Formula; Space group; Case; Functional; Remark; Result
decomposition of chemisorbed or physisorbed CH₃C(CH)NCHCHNC(CH₂)CH₃ to surface-bound CH₃C(CH)NCHCHNC(CH)CH₃ and H on Al/Ni-terminated NiAl(110); -; -; harmonic transition-state theory on optB88-vdW//rev-vdW-DF2; the same calculation in rev-vdW-DF2 missed its lab check on barriers; "log10(kf/s⁻¹) at 200 °C 9.5; log10(kf/s⁻¹) at 300 °C 10.1; log10(kf/s⁻¹) at 400 °C 10.6; log₁₀(k_−1/s⁻¹), reverse step, per site with θ = 1 for each reacting adsorbate, T = 300 °C 8.3"
β-trisilicon tetranitride; P6₃/m, hexagonal; complex formed by a Si vacancy defect and C at the Si position, q = -4, point group C1; HSE06 at r²SCAN's lattice; "the structure may be metastable in r2SCAN; further local modes may be missing"; defect bond length d_C-N (shortest) 1.246 Å